Computed values

A surface O atom (bonded to 4 Mg, and to W of the adsorbate; 0.5 Å above the adsorbate-free surface's top heavy atom) beside intact adsorbed WF6 on bare MgO(100) (coverage 0.71 per nm²) was studied in r²SCAN+rVV10 (remark: a bond of the surface opens), where its minimum O–Mg bond length equals 2.27 angstrom, its distance from O to its farthest bonded Mg neighbor equals 2.28 angstrom and its surface–adsorbate O–W bond length equals 1.94 angstrom.